DFT results

According to r²SCAN-D4/SMD//B3LYP-D4, Ge–O bond cleavage in GeF$_{3}$-OSiH$_{3}$ (a cluster model of SiGe oxide) by aqueous OH⁻ (3 extra explicit H2O, [etchant] = 1 M, associative pathway) (remark: this method missed its lab check; the change with temperature is unreliable; rough, as its top isn't a saddle) has a base-10 logarithm of the per-bond Eyring rate in s⁻¹ at 80 °C and an etchant concentration of 1 mol L⁻¹ of 6.1. At the r²SCAN+rVV10 on rescaled rev-vdW-DF2 geometries level, a single W-for-Ir substitution 0.8 Å under the terminating Si plane of IrSi(011) (axes chosen so that b < a < c) (remark: the same calculation in rev-vdW-DF2 missed its lab check on pure metals) shows an E$_{sub}$ (W replacing Ir, solid W and Ir as references) of 2.09 eV and an E$_{seg}$ (vs. equivalent site 3.5 Å deep, negative when this site is preferred) of 0.28 eV. According to HSE06 on r²SCAN geometries, a Zn atom (bonded to 4 O at 1.91 to 2.13 Å) in amorphous indium gallium zinc oxide with an atomic ratio of In:Ga:Zn = 4:1:1 (quenched structure 4, no defects) (remark: such values missed their lab check; a learned potential made the glass) has a ⁶⁷Zn NMR quadrupolar coupling parameter C_Q of -27.9 MHz. According to r2SCAN, an O atom (bonded to 2 In and 1 Ga; 2.77 Å from the defect) at an O vacancy (charge +2; the missing O was bonded to 2 In and 1 Ga; nearest metals In at 2.3 Å, In at 2.5 Å, Ga at 3.0 Å, In at 3.2 Å and Ga at 3.4 Å) in InGaZnO$_{4}$ with an amorphous structure (remark: not checked against measurements; a learned potential made the glass; without the cell's charged background, about 0.2 eV higher per unit of positive charge; with the core hole its sign may differ) has an initial-state oxygen 1s core-electron binding energy minus its mean value in the film without defects of -0.34 eV and an initial-state O 1s core-level binding energy shift relative to the same atom in the defect-free structure of 0.05 eV. According to r²SCAN+rVV10, an O atom (in C6H20HfN3O3Zr; bonded to H, Zr and Hf) of the adsorbed product of the step Zr-O-H* + Hf(NMe2)4 → Zr-O-Hf(NMe2)3* + HNMe2 (earlier: ZrCl4 binds at O-H and loses Cl as HCl, then H2O replaces the grafted group's Cl with OH, releasing HCl (three times)) on α-cristobalite SiO2(101) with 4.9 single silanols per nm² (coverage 0.61 per nm²) (remark: the product may have lower forms) has a d(O–H) of 0.96 Å, a d(O–Zr) of 2.06 Å, a d(O–Hf) of 2.31 Å and a height relative to the topmost heavy atom of the surface before adsorption of 2.5 Å. According to optB88-vdW//rev-vdW-DF2, decomposition of surface-bound SiH$_{3}$OC(CH$_{3}$)(CHC(CH$_{3}$)(O)) to adsorbed acetylacetonate and adsorbed SiH$_{3}$ on molybdenum (110) (acac: acetylacetonate) (remark: not checked against measurements; a lower, chelated state may have been missed) has a Δ$_{r}$E for separately adsorbed species of -0.65 eV. According to RPBE on rescaled r²SCAN geometries, a free-standing 0.35 nm thick (001) film of Ni2Si (Pnma) (6 atomic layers, both faces Ni-terminated and cut 0.64 Å above the next Si layer) has a DOS at E$_{F}$ of 0.573 states/(eV atom). At the r²SCAN + Boltzmann transport with a constant mean free path level, Ga$_{2}$Au$_{3}$Rb (Pnma) (crystal structure from r²SCAN, cell edges b, c, a in order of increasing length) (remark: this method missed its lab check; the bands' parts of the mean Hall coefficient nearly cancel, so unequal scattering could change even its sign; so anisotropic that a polycrystal's value can lie far from the mean) shows an ordinary R$_{H}$ at 295 K (H ∥ a, low-field limit, negative if electron-like) of -13.4 ×10⁻¹⁰ m³/C, a low-field ordinary Hall constant at 295 K for a field applied along the b direction (positive if hole-like) of 22.8 ×10⁻¹⁰ m³/C, a low-field ordinary Hall coefficient R$_{H}$ at 295 K for B ∥ c of 4.53 ×10⁻¹⁰ m³/C and a 295 K ordinary Hall coeff. (low field, avg. over directions, − for electrons, + for holes) of 4.64 ×10⁻¹⁰ m³/C. At the r²SCAN+rVV10 level, single Nb atom on Se-deficient freestanding monolayer 1T-PtSe$_{2}$, one Se atom removed from the top surface (remark: this method missed its lab check) shows a ΔE$_{TS}$ for atom permeation, referenced to the gas-phase atom of -3.19 eV and an E$_{f}$ of the penetration transition state (μ_Nb = bulk Nb) of 3.57 eV. At the r²SCAN-D4//ωB97X-D3(BJ) level, the product complex of the gas-phase reaction Si(CH3)2(N(CH3)2)2 + Si(O)(OSiH3)3 → Si(CH2)(CH3)(N(CH3)2)2 + Si(OH)(OSiH3)3 (doublet; second reactant: a molecular model of a non-bridging oxygen, which is an Si-O radical; surface modeled: silica) (remark: not checked against measurements) shows a ΔH_298 with respect to the isolated reactants of -140.3 kJ mol⁻¹. At the ωB97M-V//r²SCAN+rVV10 level, pyridine adsorbed on amorphous Al2O3 with 7.2 F per nm² (not dissociated, surface concentration 0.90E14 cm-2) (remark: not checked against measurements; one small patch, and a learned potential made the glass; the surface is metastable, as it has a lower form) shows a ΔE$_{ads}$ (negative means binding) of -2.08 eV. At the optB88-vdW//rev-vdW-DF2 level, N2 adsorbed on Ir(211) (remark: the same calculation in rev-vdW-DF2 missed its lab check on binding energies) shows a ΔG of adsorption at 200 °C and a pressure of 10 Pa, harmonic adsorbate model of 0.14 eV, a ΔG of adsorption at 300 °C and a pressure of 10 Pa, harmonic adsorbate model of 0.36 eV and a ΔG of adsorption at 400 °C and a pressure of 10 Pa, harmonic adsorbate model of 0.58 eV. According to PBEsol + defect scattering theory, the P interstitial in Au (Fm$\bar{3}$m) has a residual resistivity increase per at.% of defects, dilute limit of 9.11 μΩ cm per at.%. According to r²SCAN+rVV10 on rescaled rev-vdW-DF2 geometries, Ta substituting for one Rh atom 0.7 Å beneath the stepped Rh(211) surface (remark: the same calculation in rev-vdW-DF2 missed its lab check on pure metals; the slab may have a lower magnetic state) has an E$_{sub}$ (Ta replacing Rh, solid Ta and Rh as references) of -2.09 eV and an E$_{seg}$ (vs. equivalent site 4.5 Å deep, negative when this site is preferred) of -0.14 eV. According to r²SCAN+rVV10, the reaction Ga(CH3)2* → GaCH3* + CH3* (decomposition of an adsorbed fragment; the group's CH3 moves to a surface Ga atom that is two bonds from its site, and its Ga atom bonds to a surface As atom that is bonded to its site) at a threefold atom at the trench's edge and the dimer atom that it bears (Ga-CH3 and As-Ga(CH3)2) on β2 phase of the otherwise clean GaAs(001)-(2×4) surface (surface supercell of 2.55 nm²) (remark: not checked against measurements; the surface rearranged as it relaxed) has a Δ$_{r}$E of 0.34 eV and a reaction energy to the product, at the best site found of -0.20 eV. At the PBEsol level, Ga$_{2}$O$_{3}$ (C2/m) (β-Ga2O3 structure, b < c < a, β = 104°, uniaxial compression along [010], all other stress components relaxed) (remark: past the first instability in r2SCAN) shows a true compressive stress at 24% compression of 129.0 GPa, a true compressive stress at 26% compression of 152.4 GPa, a true compressive stress at 28% compression of 176.9 GPa and a true compressive stress at 30% compression of 198.5 GPa.